DFT results

Crystal, Symmetry, Case, Theory, Remark, Resonant phonon-scattering frequency [THz]
3C-SiC, "F-43m, #216", "Ni in an interstitial position, neutral charge state", HSE06 (partly with r²SCAN force constants) + T-matrix, not checked against measurements, 4.9
α-Al2O3, -, "As dopant on an O site, charge state +5, As relaxed off-center, resembling an interstitial–vacancy pair", r²SCAN + T-matrix, not checked against measurements; the defect's scattering is probably a little low; a weak resonance can come from the cell's size, 1.8
beta-Si3N4, -, "As dopant on a N site, N site at Wyckoff 6h, q = +2, As relaxed off-site, akin to a vacancy-interstitial complex", HSE06 (partly with r²SCAN force constants) + T-matrix, not checked against measurements; the defect's scattering is probably a little low; a weak resonance can come from the cell's size; this method makes the pure crystal's conductivity far too high, 3.1
zinc blende AlP, -, "C dopant on an Al site, defect charge of +1", PBEsol (partly with r²SCAN force constants) + T-matrix, not checked against measurements; the defect's scattering is probably a little low; a weak resonance can come from the cell's size, 6.1